MoAs2 (space group C2/m, No. 12), +1% biaxial strain in the (010) plane
functional: r2SCAN
density of states within about 0.2 eV of the Fermi level: 0.327 states/eV per atom
energy relative to the unstrained cell: 3.352 meV/atom
mean in-plane stress, positive in tension: 3.246 GPa

Ta3W2Mo3 (space group Immm, No. 71), +2.4% uniaxial strain along [010]
functional: OFR2
density of states within about 0.2 eV of the Fermi level: 0.481 states/eV per atom

Ba4Pt (space group Pm-3m, No. 221), +1.5% biaxial strain in the (001) plane, other dimensions held
functional: PBEsol
density of states within about 0.2 eV of the Fermi level: 0.772 states/eV per atom
energy relative to the unstrained cell: 3.241 meV/atom
mean in-plane stress, positive in tension: 0.675 GPa

Ta2Fe3Co (space group R-3m, No. 166), spins up-up-down
functional: PBEsol+SOC
density of states within about 0.2 eV of the Fermi level: 1.431 states/eV per atom
largest spin moment on one atom: 0.713 μB
largest orbital moment on one atom, in size: 0.033 μB
energy relative to the parallel start: 41.02 meV per Fe atom

TiP-type HfAs, +3% biaxial strain in the (0001) plane, other dimensions held
functional: r2SCAN
density of states within about 0.2 eV of the Fermi level: 0.328 states/eV per atom
energy relative to the unstrained cell: 30.17 meV/atom
mean in-plane stress, positive in tension: 7.677 GPa

Pt3Au5 (space group Cmmm, No. 65)
functional: r2SCAN-L
remark: doubtful
density of states within about 0.2 eV of the Fermi level: 0.473 states/eV per atom

Ge2Si5C (space group P3m1, No. 156)
functional: GFN1-xTB (tight binding)
density of states within about 0.2 eV of the Fermi level: 0.065 states/eV per atom

LaZrNi2Ge2 (space group P-3m1)
functional: vdW-DF2
density of states within about 0.2 eV of the Fermi level: 0.654 states/eV per atom

Y2Hg2In (space group P4/mbm, No. 127), -4.5% biaxial strain in the (100) plane, other dimensions held
functional: PBEsol
density of states within about 0.2 eV of the Fermi level: 0.611 states/eV per atom
energy relative to the unstrained cell: 58.15 meV/atom
mean in-plane stress, positive in tension: -9.336 GPa

MnSeTe (space group P3m1)
functional: r2SCAN+rVV10
density of states within about 0.2 eV of the Fermi level: 0.361 states/eV per atom
mean Fermi velocity: 5.171 10⁵ m/s
spin polarisation near the Fermi level: 63.98 %
shear modulus (Hill average): 15.07 GPa
Young's modulus (Hill average): 39.78 GPa
elastic constant C11: 84.39 GPa

sudovikovite (PtSe2)
functional: r2SCAN+D3(BJ)
density of states within about 0.2 eV of the Fermi level: 0.154 states/eV per atom
mean Fermi velocity: 3.426 10⁵ m/s

Y3RhPd2Ga3 (space group P-62m, No. 189)
functional: PBEsol
density of states within about 0.2 eV of the Fermi level: 0.697 states/eV per atom

RuPd2Si4 (space group R-3m, No. 166)
functional: LDA
density of states within about 0.2 eV of the Fermi level: 0.366 states/eV per atom

D023 MnPd3 (space group I4/mmm, No. 139), +1% biaxial strain in the (100) plane
functional: r2SCAN
density of states within about 0.2 eV of the Fermi level: 0.710 states/eV per atom
spin polarisation near the Fermi level: -29.15 %
largest spin moment on one atom: 4.192 μB
energy relative to the unstrained cell: 1.329 meV/atom
mean in-plane stress, positive in tension: 1.303 GPa
measured: unstrained MnPd3 (tetragonal, I4/mmm): ordered moment 4.1 μB (for Mn, 77 K)

TiFeNiGa (space group F-43m, No. 216)
functional: HSE06
remark: not the ground state; doubtful
density of states within about 0.2 eV of the Fermi level: 0.310 states/eV per atom
spin polarisation near the Fermi level: 21.90 %
largest spin moment on one atom: 1.761 μB

FeCo2PtNi4 (space group Pmmm, No. 47)
functional: r2SCAN
density of states within about 0.2 eV of the Fermi level: 0.712 states/eV per atom
spin polarisation near the Fermi level: -56.81 %
shear modulus (Hill average): 87.06 GPa
Young's modulus (Hill average): 229.9 GPa
largest spin moment on one atom: 3.051 μB
Poisson's ratio (Hill average): 0.321

CaPd3B (space group Pm-3m)
functional: PBEsol
density of states within about 0.2 eV of the Fermi level: 0.717 states/eV per atom
elastic constant C11: 214.4 GPa
elastic constant C12: 102.6 GPa
elastic constant C44: -4.58 GPa

Pd3Fe2Co (space group Cm, No. 8)
functional: r2SCAN
density of states within about 0.2 eV of the Fermi level: 0.670 states/eV per atom
spin polarisation near the Fermi level: -61.40 %
largest spin moment on one atom: 3.143 μB

LaPd2Zn2 (space group I4/mmm, No. 139)
functional: r2SCAN
density of states within about 0.2 eV of the Fermi level: 0.461 states/eV per atom

FeNi4Zn3 (space group P4/mmm, No. 123)
functional: BEEF-vdW
density of states within about 0.2 eV of the Fermi level: 0.561 states/eV per atom
spin polarisation near the Fermi level: -38.31 %
largest spin moment on one atom: 2.786 μB

Zr2PdNi3Al2 (space group P3m1, No. 156)
functional: HSE06
remark: doubtful: the average over energy may be far from the value at the Fermi level itself, and can even change the other way
density of states within about 0.2 eV of the Fermi level: 0.490 states/eV per atom

Zn4N (space group Pm-3m, No. 221)
functional: HSE06
density of states within about 0.2 eV of the Fermi level: 0.245 states/eV per atom

Zr3Fe2Cu (space group Cmmm, No. 65), +2% biaxial strain in the (001) plane, other dimensions held
functional: PBEsol
density of states within about 0.2 eV of the Fermi level: 0.708 states/eV per atom
energy relative to the unstrained cell: 13.11 meV/atom
mean in-plane stress, positive in tension: 6.549 GPa

Sr2CuO2Cl2 (space group I4/mmm), on the lattice of Ca2CuO2Cl2
functional: r2SCAN
density of states within about 0.2 eV of the Fermi level: 0.109 states/eV per atom